Computed values

compound, space group, system, functional, remark, E_form [eV atom⁻¹]
hexagonal AuCuTi, "P6/mmm, hexagonal", 2/2 superlattice, DFT-r2SCAN, -, -0.17
Nb2WAl, P4/mmm, -, MS-B86bl, doubtful: it includes the strain energy of another functional's geometry, -0.12
rhombohedral In4SeS, "R-3m, rhombohedral", 2/2 superlattice, DFT-r2SCAN, -, -0.38
hexagonal NbHfCS, "P-6m2, hexagonal", -, RPA@r2SCAN, -, -1.24